Calculated properties

1. La2O2Cl5 in Cmmm: r2SCAN D(E) averaged from about 0.2 eV below to about 0.2 eV above EF 0.247 states/eV per atom
2. Sn3Sb in I-42d: HSE06 D(E) averaged from about 0.2 eV below to about 0.2 eV above EF 0.482 states/eV per atom
3. PdCuSn6 in R-3: PBEsol D(E) averaged from about 0.2 eV below to about 0.2 eV above EF 0.407 states/eV per atom, G_Hill 16.36 GPa, Young's modulus (Voigt–Reuss–Hill average) 45.50 GPa, elastic stiffness c11 100.3 GPa, elastic stiffness c12 66.09 GPa, elastic stiffness c13 60.59 GPa
4. YV2Ru3 in P4/mmm, at 9 GPa: r2SCAN (remark: doubtful: the average over energy may be far from the value at the Fermi level itself, and can even change the other way) D(E) averaged from about 0.2 eV below to about 0.2 eV above EF 0.781 states/eV per atom
5. SiMnSe4 in C2/m, -1% biaxial strain in the (100) plane: rVV10 D(E) averaged from about 0.2 eV below to about 0.2 eV above EF 0.251 states/eV per atom, spin polarization around the Fermi energy -4.25 %, largest local spin magnetic moment μ_spin 2.832 μB, energy relative to the unstrained structure 1.540 meV per atom, average in-plane normal stress (+ tensile, − compressive) -1.087 GPa
6. Y5PAs4 in Immm, +2.4% biaxial strain in the (001) plane: vdW-DF-cx D(E) averaged from about 0.2 eV below to about 0.2 eV above EF 0.108 states/eV per atom
7. LiZnIn2 in R-3m: v2-sregTM D(E) averaged from about 0.2 eV below to about 0.2 eV above EF 0.382 states/eV per atom
8. Cu3Au-type PtCu3, -3% uniaxial strain along [110]: r2SCAN-L D(E) averaged from about 0.2 eV below to about 0.2 eV above EF 0.423 states/eV per atom
9. Ru3Ge in Fm-3m, on the lattice of Fe3Ge: WC D(E) averaged from about 0.2 eV below to about 0.2 eV above EF 1.383 states/eV per atom, mean carrier speed at the Fermi energy 2.363 10⁵ m/s, largest local spin magnetic moment μ_spin 0.000 μB
10. Sc4AgHg2In in R-3m: SOGGA D(E) averaged from about 0.2 eV below to about 0.2 eV above EF 1.081 states/eV per atom
11. VNbTiRu3 in P4mm: PBEsol D(E) averaged from about 0.2 eV below to about 0.2 eV above EF 0.898 states/eV per atom
12. PtNi2CuRu4 in P4mm: HSE06 D(E) averaged from about 0.2 eV below to about 0.2 eV above EF 0.787 states/eV per atom, G_Hill 121.2 GPa, Young's modulus (Voigt–Reuss–Hill average) 316.7 GPa, elastic stiffness c11 419.0 GPa, elastic stiffness c12 222.5 GPa, elastic stiffness c13 215.1 GPa
13. CoNi in Pnma: HSEsol (remark: doubtful: it relaxed to a cell whose proportions differ from the given one's by over 8%) D(E) averaged from about 0.2 eV below to about 0.2 eV above EF 0.463 states/eV per atom, spin polarization around the Fermi energy -54.04 %, largest local spin magnetic moment μ_spin 2.156 μB [experiment: CoNi (Fm-3m): ordered moment 1.8 μB (for Co, neutron diffraction)]
14. La2GaTe in R-3m: PBEsol+SOC D(E) averaged from about 0.2 eV below to about 0.2 eV above EF 0.718 states/eV per atom
15. WC in P63/mmc: SCAN D(E) averaged from about 0.2 eV below to about 0.2 eV above EF 0.266 states/eV per atom, ΔE relative to the WC-type structure 250.6 meV per atom
16. MoAu2 in P6/mmm: TPSS D(E) averaged from about 0.2 eV below to about 0.2 eV above EF 1.008 states/eV per atom, mean carrier speed at the Fermi energy 3.063 10⁵ m/s, spin polarization around the Fermi energy 32.62 %, largest local spin magnetic moment μ_spin 0.526 μB
17. CdZn2STe2 in C222, +1% biaxial strain in the (001) plane: LDA D(E) averaged from about 0.2 eV below to about 0.2 eV above EF 0.019 states/eV per atom, energy relative to the unstrained structure 1.238 meV per atom, average in-plane normal stress (+ tensile, − compressive) 0.824 GPa
18. FeSnAl in I4mm: PBEsol D(E) averaged from about 0.2 eV below to about 0.2 eV above EF 0.214 states/eV per atom, mean carrier speed at the Fermi energy 5.428 10⁵ m/s, spin polarization around the Fermi energy 75.67 %, largest local spin magnetic moment μ_spin 1.169 μB, MAE (positive for easy axis) 0.030 meV per atom, magnetocrystalline anisotropy energy per unit volume (positive values favor an easy axis) 0.316 MJ/m³
19. Pd2Cd in P6_3/mmc: PBEsol D(E) averaged from about 0.2 eV below to about 0.2 eV above EF 0.347 states/eV per atom, G_Hill 30.17 GPa, Young's modulus (Voigt–Reuss–Hill average) 84.85 GPa, elastic stiffness c11 231.0 GPa, elastic stiffness c12 156.4 GPa, elastic stiffness c13 67.90 GPa
20. Hf3Al in Pm-3n, on the lattice of Nb3Al: PBEsol D(E) averaged from about 0.2 eV below to about 0.2 eV above EF 0.994 states/eV per atom, G_Hill 78.89 GPa, Young's modulus (Voigt–Reuss–Hill average) 208.5 GPa, elastic stiffness c11 347.9 GPa, elastic stiffness c12 117.5 GPa, elastic stiffness c44 61.00 GPa
21. NbRu8 in I4/mmm: rSCAN D(E) averaged from about 0.2 eV below to about 0.2 eV above EF 1.083 states/eV per atom
22. GdHfN2 in R-3m: PBEsol D(E) averaged from about 0.2 eV below to about 0.2 eV above EF 0.258 states/eV per atom, mean carrier speed at the Fermi energy 7.272 10⁵ m/s, spin polarization around the Fermi energy -14.76 %, largest local spin magnetic moment μ_spin 6.730 μB
23. Ti2TaIr in P4_2/mmc: r2SCAN D(E) averaged from about 0.2 eV below to about 0.2 eV above EF 0.968 states/eV per atom, ΔE relative to Ama2 2.38 meV per atom
24. D019 WCo3 in P63/mmc, +2.4% biaxial strain in the (0001) plane: MS-PBEl D(E) averaged from about 0.2 eV below to about 0.2 eV above EF 0.657 states/eV per atom, spin polarization around the Fermi energy -2.50 %, largest local spin magnetic moment μ_spin 0.467 μB
25. TiP-type HfAs, +3% biaxial strain in the (0001) plane: PBEsol D(E) averaged from about 0.2 eV below to about 0.2 eV above EF 0.319 states/eV per atom, energy relative to the unstrained structure 18.21 meV per atom, average in-plane normal stress (+ tensile, − compressive) 4.971 GPa
26. Co3Pd2Ni3 in P3m1: HSE06 D(E) averaged from about 0.2 eV below to about 0.2 eV above EF 0.403 states/eV per atom, spin polarization around the Fermi energy -43.91 %, largest local spin magnetic moment μ_spin 2.156 μB
27. CoPd5 in P-6m2, +1.6% biaxial strain in the (0001) plane: vdW-DF D(E) averaged from about 0.2 eV below to about 0.2 eV above EF 1.466 states/eV per atom, spin polarization around the Fermi energy -37.65 %, largest local spin magnetic moment μ_spin 1.996 μB
28. Fe3Al in Fm-3m, +1.5% uniaxial strain along [110], other dimensions held: r2SCAN D(E) averaged from about 0.2 eV below to about 0.2 eV above EF 0.922 states/eV per atom, mean carrier speed at the Fermi energy 3.073 10⁵ m/s, spin polarization around the Fermi energy -64.13 %, largest local spin magnetic moment μ_spin 2.692 μB [experiment: unstrained Fe3Al (Fm-3m): ordered moment 1.46 μB (for Fe, Fe II site, average)]
29. Ni3Pd3InSn in Pm: vdW-DF2 D(E) averaged from about 0.2 eV below to about 0.2 eV above EF 0.713 states/eV per atom
30. Zr4CrMn3 in P4/mmm, on the lattice of Mo4CrMn3: rMS-RPBEl D(E) averaged from about 0.2 eV below to about 0.2 eV above EF 1.077 states/eV per atom
31. HfPdAg in I4mm, +1% uniaxial strain along [110]: optPBE-vdW D(E) averaged from about 0.2 eV below to about 0.2 eV above EF 0.395 states/eV per atom, mean carrier speed at the Fermi energy 5.173 10⁵ m/s, energy relative to the unstrained structure 1.131 meV per atom, σ (uniaxial, tension positive) 2.084 GPa
32. Ni4Zn5 in I4/mmm: PBEsol D(E) averaged from about 0.2 eV below to about 0.2 eV above EF 0.478 states/eV per atom